bare Cu(111) slab, reacted Ge(OMe)4 (split into C3H9GeO3 (on Cu) and CH3O (on Cu)), coverage 1.14 per nm² by r2SCAN on r2SCAN+rVV10 geometries (remark: other products may be lower) -> work function (WF) of the surface with the adsorbed species 3.94 eV
bare Rh(111) slab, intact adsorbed EtOH, coverage 1.01 per nm² by r2SCAN on r2SCAN+rVV10 geometries -> work function (WF) of the surface with the adsorbed species 4.24 eV
Ru(0001) with one hcp-bound O atom per four top-layer Ru atoms (2×2 periodicity), intact adsorbed Ru(EtCp)2, coverage 0.99 per nm² by r2SCAN on r2SCAN+rVV10 geometries -> work function (WF) of the surface with the adsorbed species 3.96 eV
clean (110)-oriented NiAl surface, adsorbed atomic Br, coverage 1.08 per nm² by r2SCAN on r2SCAN+rVV10 geometries -> work function (WF) of the surface with the adsorbed species 4.72 eV
clean (110)-oriented RuAl surface, reacted Br2 (split into 2 × Br (on Ru)), coverage 1.00 per nm² by r2SCAN on r2SCAN+rVV10 geometries (remark: other products may be lower) -> work function (WF) of the surface with the adsorbed species 4.83 eV
clean (100)-oriented TiN surface, intact adsorbed HNMe2, coverage 0.86 per nm² by r2SCAN on r2SCAN+rVV10 geometries -> work function (WF) of the surface with the adsorbed species 2.16 eV
bare NiSi(010), in the setting Pnma, whose b is the shortest axis, reacted SiH2 (split into SiH (on Ni and Si) and H (on Ni)), coverage 0.89 per nm² by r2SCAN on r2SCAN+rVV10 geometries (remark: the thin slab distorts; the surface is metastable, as it has a lower form; other products may be lower) -> work function (WF) of the surface with the adsorbed species 4.76 eV
bare Mo(110) slab, intact adsorbed InMe3, coverage 0.89 per nm² by r2SCAN on r2SCAN+rVV10 geometries (remark: partly dissociated, with a bond stretched by over 18%; at best metastable, as a reacted form is lower) -> work function (WF) of the surface with the adsorbed species 4.43 eV
bare Al(111) slab, adsorbed product of the step MoO2Cl2 → MoOCl2* + O*, coverage 0.91 per nm² by r2SCAN on r2SCAN+rVV10 geometries (remark: the product may have lower forms) -> work function (WF) of the surface with the adsorbed species 4.66 eV
bare Ir(111), intact adsorbed MoOCl4, coverage 0.98 per nm² by r2SCAN on r2SCAN+rVV10 geometries (remark: partly dissociated, with a bond stretched by over 18%; at best metastable, as a reacted form is lower) -> work function (WF) of the surface with the adsorbed species 5.83 eV
pristine CoSi2(111) terminated by a complete Si–Co–Si triple layer, intact adsorbed trisilylamine, coverage 0.91 per nm² by r2SCAN on r2SCAN+rVV10 geometries (remark: at best metastable, as a reacted form is lower) -> work function (WF) of the surface with the adsorbed species 4.28 eV
bare Pd(111) slab, adsorbed product of the step SiMe3(NMe2) → SiMe3* + NMe2*, coverage 0.95 per nm² by r2SCAN on r2SCAN+rVV10 geometries (remark: the product may have lower forms) -> work function (WF) of the surface with the adsorbed species 4.21 eV